formula & system & functional & remark & result \\
\hline
a-SiO₂ with a free-OH surface coverage of 1.4 groups/nm² & etch step (*O)Si(OH)3 + H2O(g) → *OH + Si(OH)4(g) (H2O breaking the last Si-O back bond, with a neighbouring group of the surface as the proton's relay; once the site has reacted with 2 H2O), at the Si that starts bonded to O at 1.62, O at 1.63, O at 1.63 and O at 1.64 Å, whose 1.64 Å bond breaks, 1.45 nm² cell & r2SCAN+rVV10 & one patch of a glass that a learned potential made; one site of one small amorphous model; the surface is metastable, as it has a lower form & change in perpendicular dipole moment per cell from the starting surface to the end of the step (positive towards the vacuum, any evolved gas removed) 0.10 e Å \\
amorphous In2O3 & O atom (bonded to 4 In; 3.63 Å from the defect) at an O vacancy holding one H (charge -1; as H on metal; the missing O was bonded to 4 In; nearest metals In at 1.9 Å, In at 2.2 Å, In at 2.4 Å, In at 2.4 Å and In at 3.4 Å) & DFT (r2SCAN) & not checked against measurements; a learned potential made the glass; it may ionize in a larger cell; metals trap two of the electrons, and in HSE06 such forms are almost never as stable as charge +1; includes a lasting rearrangement of the glass; without the cell's charged background, about 0.2 eV higher per unit of positive charge; with the core hole its sign may differ & O 1s binding energy shift in the initial-state approximation, relative to the O mean in the pristine film -0.16 eV; O 1s binding energy shift in the initial-state approximation, relative to the same atom without the defect -0.22 eV \\
monoclinic HfO₂ & Lu(Hf)–La(Hf) complex, charge -1, spin 1/2, about C1 symmetry, nucleus: O with 3 Hf at 2.13 to 2.21 Å and 1 La at 2.43 Å, 4.45 Å from the atom with the most spin & r2SCAN on HSE06 geometries & this charge is never the stable one & e²qQ/h for ¹⁷O 0.86 MHz; N↑ − N↓ in the atom's Voronoi cell 0.017 electrons \\
aqueous cleavage of the Ga-O bond of Ga(OH)2(H2O)-OZn(OH)(H2O)2 (a cluster model of an oxide of In, Ga, Zn or Sn, such as IGZO or ITO) by H2O2 (keeping its O-O bond) & 3 further explicit waters, etchant at 1 mol/L, a path on which the metal first binds the new group & LC-ωPBE-D3(BJ)/SMD//B3LYP-D4 & this method missed its lab check; the change with temperature is unreliable; the metal has fewer neighbors than in many solids, so may react far more easily than its film; the metal may hold too few waters; ωB97M-V's barriers on metals are below measured ones; forms with a further bridge, which can be much lower, were left out & log10 of the Eyring rate constant per bond (s⁻¹) at 80 °C and 1 M etchant 5.4 \\
N(Si)2 dangling-bond defect near the Si(001)/Si₂N₂O interface & 3.2 Å into the amorphous Si2N2O from interface 2, total charge 0, reaction: N• + H2 → N-H + H & HISS & one path at one site in one model; only one step of a longer route, starting from an intermediate; not checked against measurements & transition-state energy relative to the isolated neutral dangling bond and gas-phase H₂ 0.71 eV; final-state energy on the reaction path, measured from the unreacted neutral dangling bond and isolated H₂ -0.46 eV \\
the aqueous cleavage of the Ga-P bond of Ga(OH)2(H2O)-PH2 (a cluster model of GaP) by HF & 4 further explicit waters, etchant at 1 mol/L, a path on which the metal first binds the new group & r2SCAN-D4/SMD//B3LYP-D4 & this method missed its lab check; includes the metal's uptake of water; the metal may hold too few waters & ΔG(INT1) relative to the separated reactants, bond intact and no new ligand but water on the metal, 25 °C -7.7 kJ/mol \\
reaction Si2H6* → 2 SiH3* on Ni-terminated δ-Ni2Si(100) (axes b < a < c) precovered with 2.9 PF3 per nm² & 1.05 nm² cell & rev-vdW-DF2 & this method missed its lab check on clean surfaces' barriers; the barrier may be too high, as the path starts above the reactants' lowest state; the saddle has no imaginary mode on a rigid slab; the layer rearranges into a higher form than its reference, and a lower one may exist; the barrier may be too low, as DFT didn't follow the whole path; the clean surface was searched harder than the layer; an earlier saddle may be higher & transition-state energy relative to that on the clean surface, both referenced to the gas phase 0.35 eV \\
interstitial H near the interface of amorphous Y2O3 on amorphous SiO2 & 5.6 Å into the amorphous Y2O3 from interface 2, bonded to 1 O + 1 Y at charge +1, bonded to 4 Y at charge -2 & TASK & one site in one model; a metastable level in HSE06; the H stays a proton, with its electrons on the stack's own atoms; the same calculation in HSE06 missed its lab check & defect level (+1/0) above E_V of a-Y₂O₃ 3.39 eV \\